{"formula": "EuLa₂S₄", "sg": "I4̄2d", "xc": "DFT-r2SCAN", "rms displacement along one axis at 0 K (La) [Å]": 0.036, "rms displacement along one axis at 0 K (Eu) [Å]": 0.037, "rms displacement along one axis at 0 K (S) [Å]": 0.052}
{"formula": "double perovskite OsInCa₂O₆", "case": "at 600 K", "xc": "DFT-r2SCAN", "frequency below which heat is carried (50%) [cm-1]": 67, "frequency below which heat is carried (90%) [cm-1]": 241}